Calculated properties

HfMnRhFe (P4222); SevenNet-l3i5 (machine-learned potential); volume 14.6 Å³ per atom
tetragonal RbMgCuTe2 (I-4m2, no. 119), +2% uniaxial strain along [110]; GGA-PBEsol; energy relative to the unstrained cell 0.877 meV/atom; uniaxial stress, positive in tension 0.496 GPa
Fe3RhSi4 (R3); GGA-PBEsol; transverse speed of sound in a polycrystal 4.016 km/s; elastic Debye temperature 593.9 K
tetragonal In3Ga2P4As (I-4m2, no. 119); HSEsol; theoretical smallest direct gap 1.332 eV
tetragonal GdScSi (I4/mmm, no. 139); rMS-RPBEl (remark: doubtful: it includes the strain energy of another functional's geometry); energy of formation -0.65 eV per atom
trigonal W4IrRhAl6 (P-3m1, no. 164); PBEsol+DMFT; largest lasting moment of a d shell in the paramagnet 0.034 μB; largest instantaneous moment of a d shell 1.122 μB; mass enhancement of the quasiparticles 1.008
tetragonal KLaCl4 (P4/mmm, no. 123), on the lattice of KLaBr4; PET-MAD-S 1.6 (machine-learned potential); elastic constant C44 2.11 GPa; Poisson's ratio (Hill average) 0.275
orthorhombic Fe3Co2PdNi6 (Pmm2, no. 25); TM; theoretical band gap 0.00 eV
orthorhombic PbTi2SnO6 (Amm2, no. 38), -1% uniaxial strain along [100]; r2SCAN meta-GGA; theoretical band gap 1.59 eV
cubic NbCo2Ir (Fm-3m, no. 225); DFT-LDA; density of states within about 0.2 eV of the Fermi level 1.959 states/eV per atom; mean Fermi velocity 1.764 10⁵ m/s; spin polarisation near the Fermi level -66.06 %; largest spin moment on one atom 0.765 μB
monoclinic K5AuCl4 (C2/m, no. 12); revTPSS (remark: doubtful: it includes the strain energy of another functional's geometry); energy of formation -1.58 eV per atom
tetragonal Ta2FeZn (P4/mmm, no. 123); MACE-MPA-0 (machine-learned potential); elastic constant C44 77.85 GPa; Poisson's ratio (Hill average) 0.366; longitudinal speed of sound in a polycrystal 4.184 km/s; transverse speed of sound in a polycrystal 1.921 km/s; elastic Debye temperature 260.4 K